The (110) face of half-Heusler LuPdSb (space group F-43m) was studied in r²SCAN+rVV10, where its surface energy γ equals 1.51 J m-2.
The (10-11) face of Mg2Ni3Si Laves phase (spin-paired calculation) was studied in r2SCAN, where its surface energy γ equals 1.89 J m-2.